DFT results

Mn on Ga's site next to interstitial Li in wurtzite GaN (space group P63mc) (charge 0, spin 5/2, about Cs symmetry, nucleus: Ga with 4 N at 1.90 to 2.02 Å and 1 Li at 2.33 Å, 3.42 Å from the atom with the most spin, mean of 2 alike) was studied in PBEsol on HSE06 geometries, where its ⁶⁹Ga nuclear quadrupole coupling eQV_zz/h equals 23.6 MHz and its N↑ − N↓ in the atom's Voronoi cell equals 0.012 electrons.

Within PBEsol on HSE06 geometries, Au at the Ga position (AuGa) in β-gallium oxide (space group C2/m) (charge +1, spin 1/2, on the Ga site with 6 O at a mean 2.00 Å, about C1 symmetry, nucleus: Ga with 6 O at 1.91 to 2.15 Å, 3.13 Å from the atom with the most spin) is found to have a ⁶⁹Ga nuclear quadrupole coupling eQV_zz/h of 8.88 MHz and a N↑ − N↓ in the atom's Voronoi cell of 0.000 electrons.